First-principles data

According to DFT-r2SCAN, In2CaS4 in Cccm, #66 has a density of 3.857 g/cm³, a mean distance to the nearest neighbour of 2.530 Å, a lattice constant a of 6.544 Å, a lattice constant b of 10.21 Å, a lattice constant c of 10.26 Å and a mean distance from the In site to its 4 nearest neighbours of 2.494 Å. Experiment gives In2CaS4 (spinel, Fd-3m) a density of 4.1 g/cm³. According to DFT-r2SCAN, Zn3RhZr3Ge2 in P-62m, #189 has a density of 7.776 g/cm³, a mean distance to the nearest neighbour of 2.607 Å, a lattice constant a of 6.608 Å, a lattice constant c of 4.054 Å and a mean distance from the Zn site to its 12 nearest neighbours of 2.862 Å. At the DFT-r2SCAN level, Sc3K3SeS2Te3 in Cm, #8 shows a density of 3.839 g/cm³, a mean distance to the nearest neighbour of 2.870 Å, a lattice constant a of 7.064 Å, a lattice constant b of 12.23 Å, a lattice constant c of 8.136 Å and a β of the conventional cell of 106.8 °. According to DFT-HSE06, GaB3PAs3 in Cm has a density of 4.925 g/cm³, a mean distance to the nearest neighbour of 2.073 Å, a lattice constant a of 11.58 Å, a lattice constant b of 3.462 Å, a lattice constant c of 6.109 Å and a β of the conventional cell of 99.77 °. At the DFT-HSE06 level, NiZrHfS4 in Cm, #8 shows a density of 5.654 g/cm³, a mean distance to the nearest neighbour of 2.355 Å, a lattice constant a of 13.22 Å, a lattice constant b of 3.668 Å, a lattice constant c of 6.272 Å and a β of the conventional cell of 118.1 °. At the r2SCAN+D3(BJ) level, ZrHf2S2Te4 in C2/m, #12 shows a density of 6.609 g/cm³, a mean distance to the nearest neighbour of 2.733 Å, a lattice constant a of 15.05 Å, a lattice constant b of 3.860 Å, a lattice constant c of 9.277 Å and a β of the conventional cell of 107.5 °. According to DFT-r2SCAN, TaNb2Si2 in P4/mbm has a density of 8.908 g/cm³, a mean distance to the nearest neighbour of 2.532 Å, a lattice constant a of 6.709 Å, a lattice constant c of 3.503 Å and a mean distance from Ta to its 4 nearest neighbours of 2.641 Å. According to DFT-r2SCAN, ZnCa2Sr in P4/mmm, #123 has a density of 2.685 g/cm³, a mean distance to the nearest neighbour of 3.356 Å, a lattice constant a of 3.806 Å, a lattice constant c of 9.956 Å and a mean distance from the Zn site to its 8 nearest neighbours of 3.205 Å. At the DFT-r2SCAN level, ScYNa2S4 in P2/m, #10 shows a density of 2.988 g/cm³, a mean distance to the nearest neighbour of 2.703 Å, a lattice constant a of 6.704 Å, a lattice constant b of 3.872 Å, a lattice constant c of 6.964 Å and a β of the conventional cell of 108.7 °. According to DFT-PBEsol, AgInAu in R-3m, #166 has a density of 10.83 g/cm³, a mean distance to the nearest neighbour of 2.733 Å, a lattice constant a of 4.693 Å, a lattice constant c of 20.25 Å and a mean distance from the Ag site to its 4 nearest neighbours of 2.810 Å. At the DFT-r2SCAN level, In2SSe2 in Cm shows a density of 4.822 g/cm³, a mean distance to the nearest neighbour of 2.539 Å, a lattice constant a of 13.59 Å, a lattice constant b of 4.046 Å, a lattice constant c of 5.782 Å and a β of the conventional cell of 114.6 °. At the DFT-PBEsol level, Cd4SnSe2Te3 in R3m, #160 shows a density of 7.171 g/cm³, a mean distance to the nearest neighbour of 2.915 Å, a lattice constant a of 4.169 Å, a lattice constant c of 51.18 Å and a mean distance from the Cd site to its 6 nearest neighbours of 2.926 Å.